r2SCAN+U run on Cs3NiCoO5 in P1 finished: energy of formation = -1.28 eV per atom
PBE run on Pt3Sc2Si2 in Pbam, no. 55 finished: energy of formation = -1.19 eV per atom
PBEsol+DMFT at 600 K with a fixed double counting, paramagnetic run on Mn3Li5P4 in P-42m, no. 111, double counting: fixed, kelvin: 600 finished: paramagnet's gap by DMFT = 0.0 eV, paramagnet's largest lasting local moment along one axis by DMFT = 3.6 μB, largest instantaneous local moment along one axis by DMFT = 3.77 μB
PBE run on PdMgLiH6 in F-43m, no. 216 finished: density = 3.33 g/cm³, energy above competing phases = 142 meV/atom, cohesive energy = 2.38 eV/atom, states at Fermi level = 0.18 per eV per atom